With MS2, we obtain for zinc-blende ZnS (space group #216) (+0.75% [111] uniaxial strain) an energy relative to the unstrained cell of 0.355 meV/atom and a uniaxial stress, positive in tension of 0.891 GPa.
Calculations on tetragonal strontium tungsten oxide (+3.6% [001] uniaxial strain) with mBJ (remark: doubtful) yield a mean electron mass of 4.31 m_e.